amorphous In-Ga-Zn-O (In:Ga:Zn = 1:3:2), O atom (bonded to 2 In and 1 Ga; 3.40 Å from the defect) at interstitial H (charge -1; as a hydroxyl; nearest metals Zn at 2.6 Å, Ga at 2.6 Å, Ga at 2.7 Å, In at 3.3 Å and In at 3.3 Å) | LAK on r2SCAN geometries (remark: such values missed their lab check; a learned potential made the glass; metals trap two of the electrons, and in HSE06 such forms are almost never as stable as charge +1) | quadrupole coupling C_Q of ¹⁷O 3.52 MHz
amorphous Ga2O3, Ga atom (bonded to 4 O; to 5 O without the defect; 2.23 Å from the defect) at an O vacancy (charge 0; the missing O was bonded to 3 Ga; nearest metals Ga at 1.5 Å, Ga at 1.7 Å, Ga at 2.2 Å, Ga at 3.3 Å and Ga at 3.5 Å) | r2SCAN (remark: such values missed their lab check; a learned potential made the glass) | quadrupole coupling C_Q of ⁷¹Ga -21.7 MHz | field-gradient asymmetry η 0.77
clean (0001) surface of ruthenium, inhibitor layer of iodoethane (bound by EtI → C2H4* + I* + ½ H2), 1.57 nm² surface unit cell | rev-vdW-DF2//r2SCAN+rVV10 (remark: r2SCAN+rVV10 missed its lab check on layers' densities and losses; the first product reacted further) | saturation coverage (until sites run out or further molecules gain over 1.9 eV less than the first) 2.5 molecules per nm²
polar orthorhombic (Pca21) HfO2, -3% biaxial strain relative to the polar phase's (001) plane, lowest-energy orientation for this phase | LDA (remark: not checked against measurements) | shortest edge of the pseudocubic cell 4.828 Å | middle edge of the pseudocubic cell 5.027 Å | longest edge of the pseudocubic cell 5.237 Å
m-ZrO2 (space group P21/c) with substitutional La at 3.12% and Ga at 3.12% of cation sites plus charge-compensating vacancies at 1.56% of O sites, fully relaxed, single Zr30LaGaO63 SQS | PBEsol (remark: not checked against measurements) | shortest edge of the pseudocubic cell 5.136 Å | middle edge of the pseudocubic cell 5.204 Å | longest edge of the pseudocubic cell 5.313 Å
the reaction Al(iPr-amd)* → Al* + iPr-amd* on Co(0001), iPr-amd: N,N'-diisopropylacetamidinate | harmonic transition-state theory on optB88-vdW//rev-vdW-DF2 (remark: the same calculation in rev-vdW-DF2 missed its lab check on barriers; DFT didn't follow the whole path) | log10 of the forward rate constant in s⁻¹ (200 °C) -4.6 | log10 of the forward rate constant in s⁻¹ (300 °C) -1.9 | log10 of the forward rate constant in s⁻¹ (400 °C) 0.0 | log10 of the backward rate constant in s⁻¹ (300 °C, per site at unit coverages) 9.4
HF on a hydroxylated hexagonal La2O3(0001) slab with 10.0 surface OH per nm², coverage 0.83 per nm², reacted: split into F (on La) and H (on O), 1 F-H bond opened | r2SCAN+rVV10 (remark: not checked against measurements; one of several forms of this termination; the surface is metastable, as it has a lower form; other products may be lower) | reactive adsorption energy from the gas (negative if exothermic) -1.75 eV
gas-phase DEA reaction ZnFBr + e⁻ → ZnF + Br⁻ | r2SCAN-D4//ωB97X-D3(BJ) (remark: not checked against measurements) | thermochemical threshold energy at 0 K 0.52 eV
reduced-density amorphous InGaZnO4 (ρ = 4.75 g cm⁻³), O atom (bonded to 1 In and 2 Ga; 3.90 Å from the defect) at interstitial H (charge -1; as H on metal; nearest metals In at 1.7 Å, Zn at 2.8 Å, Ga at 3.6 Å and Ga at 3.8 Å) | LAK on r2SCAN geometries (remark: such values missed their lab check; a learned potential made the glass; usually not the lowest form at this charge) | quadrupole coupling C_Q of ¹⁷O 5.09 MHz
the gas-phase dissociation ReBr2 → ReBr + Br | r2SCAN-D4//ωB97X-D3(BJ) (remark: not checked against measurements; a ground state's spin is unsure) | bond dissociation energy at 0 K 4.16 eV
gas-phase dissociative ionization e⁻ + Cu(acac)2 → Cu(acac)⁺ + acac + 2 e⁻, acac: acetylacetonato | r2SCAN-D4//ωB97X-D3(BJ) (remark: not checked against measurements) | thermochemical threshold energy at 0 K 10.72 eV
Al7BN8 [Cm], W_Al, ordered-alloy cell, site 4b, N coordination number 4, mean interatomic distance to these N atoms 1.90 Å | DD-RSH-CAM (remark: spin-orbit coupling matters here, and is left out; less sure for a partly filled d or f shell; the carriers may be the host's own; a charge may not be stable) | transition level above valence band (-1/-2) 5.03 eV | transition level below conduction band (-1/-2) 0.89 eV
gas-phase bond cleavage in HfCl3(OH)⁻ yielding HfCl2(OH) + Cl⁻ | ωB97M-V//ωB97X-D3(BJ) (remark: not checked against measurements) | dissociation energy at 0 K 2.36 eV
adlayer of ScCp on Sc/Si-terminated ScSi(010) (axes c < a < b), 1.6 nm² surface supercell | RPBE//rev-vdW-DF2 (remark: not checked against measurements; the program warned about an electronic state) | mean formation energy per adsorbate (5.0 per nm², against Sc(s), CH4(g) and H2(g)) 6.11 eV
CaMgSi2O6 in non-crystalline form, reaction Si-O + H2O → Si-OH + H-O of one molecule with one Si-O bond, for cleavage of one 1.7 Å bond selected for a low transition-state energy, where the attacked Si has 5 O neighbors and the departing O has 2 Si neighbors, with an Si–O–Si angle of 126° | r2SCAN+rVV10 (remark: barely checked against measurements; a learned potential made the glass; other bonds change too; probably about 0.2 eV too low, to judge by coupled cluster on molecules; the search is unsure in glasses with a metal) | transition-state energy (relative to the free gas and the empty glass) -0.28 eV
SiBrCl2 adsorbed on Si-terminated Mo3Si(110) | RPBE//rev-vdW-DF2 (remark: the same calculation in rev-vdW-DF2 missed its lab check) | formation energy (against HCl(g), SiH4(g), HBr(g) and H2(g)) -2.67 eV
clean Si(001)-2×1, band of the wag of AsH2 bonded to Si (one mode per cell) at the reacting site after the step AsH3(g) → AsH2* + H* (at the two atoms of one dimer (bare Si and bare Ge)), 2.4 nm² cell | PBEsol (remark: not checked against measurements; the product may have lower forms; rough, from few k-points) | infrared intensity (per cell, summed over both in-plane directions) 71 km/mol
H-covered GaN(0001)-2×2 with N adatoms, reaction Al(CH3)3(g) + H* → Al(CH3)2* + CH4(g) (exchange with a surface group; the molecule's C atom bonds to the surface group's H atom, and the rest of the molecule stays on the surface) at a surface N adatom, 1.05 nm² cell | HSE06-D3(BJ)//r2SCAN+rVV10 (remark: not checked against measurements; a lower path may exist) | activation barrier (from the adsorbed state) 1.00 eV | transition-state energy (relative to the separated reactants) -0.19 eV | reverse barrier (from the adsorbed products) 1.46 eV | overall barrier (largest rise from any state to a later one, desorption included) 1.00 eV
dissociation of adsorbed SiCl2I into adsorbed SiCl2 and an adsorbed I atom on Si-terminated MnP-type RhSi(011) (axes b < a < c) | RPBE//rev-vdW-DF2 (remark: not checked against measurements) | reaction energy (each species adsorbed separately) -0.43 eV
monoclinic (P21/c) Hf0.25Zr0.75O2 with Ge on 6.25% of the cation sites, stress-free, one quasi-random Zr23Hf7Ge2O64 cell | r2SCAN+rVV10 (remark: not checked against measurements) | energy relative to the polar Pca21 phase -30.9 meV per formula unit
gaseous SiF3(NEtMe)⁺, doublet, cation of: (ethylmethylamino)trifluorosilane | ωB97X-D3(BJ) | Hirshfeld charge on the Si atom 0.72 e | Hirshfeld charge on each F atom -0.14 e | Hirshfeld charge on the ethylmethylamido ligand 0.69 e | Hirshfeld spin population on the Si atom 0.04 | Hirshfeld spin population on each F atom 0.01 | Hirshfeld spin population on the ethylmethylamido ligand 0.94
the gas-phase reaction Hf(CH3O)(MeCp)2(CH3) + SiH3OH → Hf(OSiH3)(CH3O)(MeCp)(CH3) + MeCpH, second reactant: a molecular model of a lone silanol, in its smallest model; surface modeled: silica; MeCpH: 1-methylcyclopentadiene | transition-state theory with Eckart tunneling on ωB97M-V//ωB97X-D3(BJ) (remark: not checked against measurements) | log10 of the rate constant in cm³ molecule⁻¹ s⁻¹ (100 °C, high-pressure limit) -22.8 | log10 of the rate constant in cm³ molecule⁻¹ s⁻¹ (200 °C, high-pressure limit) -21.3 | log10 of the rate constant in cm³ molecule⁻¹ s⁻¹ (300 °C, high-pressure limit) -20.3 | log10 of the rate constant in cm³ molecule⁻¹ s⁻¹ (400 °C, high-pressure limit) -19.6
the aqueous equilibrium [TaF(OH)5]⁻ ⇌ [TaOF(OH)4]²⁻ + H⁺ | PBE0-D3(BJ)/SMD//B3LYP-D4 with no outer waters and a literature proton hydration energy (remark: the same calculation in ωB97M-V/SMD missed its lab check; the method's mean absolute error on like measurements is 4.1 log units) | pKa at 25 °C 14.1
adsorbed cyclo-C(CH3)CH2CH2CH2CH on the (211) surface of iridium | detailed balance with unit sticking on optB88-vdW//rev-vdW-DF2 (remark: the same calculation in rev-vdW-DF2 missed its lab check on binding energies) | log10 of the desorption rate constant in s⁻¹ (200 °C) -5.1 | log10 of the desorption rate constant in s⁻¹ (300 °C) -1.1 | log10 of the desorption rate constant in s⁻¹ (400 °C) 1.7
process e⁻ + CF3OH → CF3⁻ + OH (DEA, gas phase), parent molecule: trifluoromethanol | r2SCAN-D4//ωB97X-D3(BJ) (remark: not checked against measurements) | thermochemical threshold energy at 0 K 3.11 eV
the reaction NH2N* → NH2* + N* on Hf/N-terminated HfN(100) | harmonic transition-state theory on optB88-vdW//rev-vdW-DF2 (remark: the same calculation in rev-vdW-DF2 missed its lab check on barriers; the program warned about an electronic state) | log10 of the forward rate constant in s⁻¹ (200 °C) 6.4 | log10 of the forward rate constant in s⁻¹ (300 °C) 7.7 | log10 of the forward rate constant in s⁻¹ (400 °C) 8.5 | log10 of the backward rate constant in s⁻¹ (300 °C, per site at unit coverages) -2.9
low quartz (O2Si), Nb_Si, charge 0, spin 1/2, about C2 symmetry, nucleus: O with 2 Si at 1.61 Å, 4.26 Å from the atom with the most spin, mean of 2 alike | PBEsol on HSE06 geometries | isotropic ¹⁷O hyperfine coupling a -1.30 MHz | axial ¹⁷O hyperfine coupling b (A∥ = a + 2b) -0.15 MHz | quadrupole coupling eQVzz/h of ¹⁷O -4.77 MHz | net spin on the atom (in its Voronoi cell) 0.001 electrons
theta-CuGa2 [P4/mmm] | r2SCAN | lattice constant a 2.8161 Å | lattice constant c 5.7417 Å [measured: a = 2.83, c = 5.84 Å (tetragonal, cell with 3 atoms)]
gas-phase reaction Nb(NtBu)Et3 → Nb(NtBu)Et2 + Et | PBE0-D3(BJ) (remark: not checked against measurements) | bond dissociation enthalpy at 298 K 264.4 kJ/mol | reaction entropy at 298 K and 1 bar 178 J/(mol K)
splitting of Al(C2H5)(CH3)* into Al(C2H5)* and CH3* on the Al3Ta(110) surface with aluminum as the outermost layer | harmonic transition-state theory on r2SCAN+rVV10//rev-vdW-DF2 (remark: the same calculation in rev-vdW-DF2 missed its lab check on barriers; the saddle has no imaginary mode on a rigid slab) | log10 of the forward rate constant in s⁻¹ (200 °C) 7.8 | log10 of the forward rate constant in s⁻¹ (300 °C) 8.5 | log10 of the forward rate constant in s⁻¹ (400 °C) 9.0 | log10 of the backward rate constant in s⁻¹ (300 °C, per site at unit coverages) 11.0
paratellurite (O2Te), Cu_i | DD-RSH-CAM (remark: a lower state may be missing; this method missed its lab check on levels) | zero phonon line (hole capture at charge +1) 2.77 eV | relaxation energy (hole capture at charge +1) 1.34 eV | mean phonon energy (hole capture at charge +1) 47 meV | classical barrier to nonradiative capture (hole capture at charge +1) 0.39 eV | emission peak if radiative (hole capture at charge +1) 1.44 eV | emission width at 300 K (hole capture at charge +1) 0.70 eV
NaCl-type Al0.67Sc0.33N with Gd substituting 12.5% of the cations, fully relaxed, single Al26Sc16Gd6N48 SQS | r2SCAN (remark: the same calculation in r2SCAN+rVV10 missed its lab check) | energy relative to the wurtzite phase 207.1 meV per formula unit